Calculated properties

We ran r²SCAN+rVV10 on BaAg$_5$(10$\bar{1}$0)/hexagonal C(0001) and found that its work of separation is 0.594 J/m², its shortest distance across is 3.02 Å and its contact potential is -1.55 eV.

We ran r²SCAN+rVV10 on Pmmn RuB2(001) on Cmcm YGe(001), fit 4 and found that its work of separation is 2.81 J/m², its shortest distance across is 2.10 Å and its contact potential is 0.227 eV.